DFT results

Calculations on niobium-doped tetragonal ZrO₂ (P42/nmc), 12.5% of cation sites occupied by Nb, with compensating vacancies on 3.12% of cation sites (unstressed, disorder represented by a single Zr₂₇Nb₄O₆₄ quasirandom cell) with DFT (PBEsol) (remark: not checked against measurements; the tetragonal cell is distorted, and is tetragonal only on average) yield a mean optical dielectric constant of 5.69.
With DFT (PBEsol), we obtain for tetragonal P42/nmc ZrO₂ with Al and Ta substituting 6.25% and 6.25% of the cations, respectively (lattice-matched to the polar phase's (001) plane under 0% biaxial strain, own minimum-energy orientation, cation disorder from a single Zr₂₈Al₂Ta₂O₆₄ SQS) (remark: not checked against measurements; the tetragonal cell is distorted, and is tetragonal only on average) a mean optical dielectric constant of 5.43.
With r2SCAN+rVV10, we obtain for monoclinic (P21/c) HfO2 with Al on 12.5% of the cation sites and compensating vacancies on 3.12% of the O sites, with the dopants filling adjacent cation planes in turn, normal to the polar phase's b axis (stress-free, Hf28Al4O62 cell) (remark: not checked against measurements) a mean optical dielectric constant of 4.34.
Calculations on polar o-HfO₂ co-doped on the cation sublattice with Lu (6.25%) and Ta (6.25%) (unstressed, disorder represented by a single Hf₂₈Lu₂Ta₂O₆₄ quasirandom cell) with r2SCAN meta-GGA (remark: not checked against measurements) yield a mean optical dielectric constant of 4.74.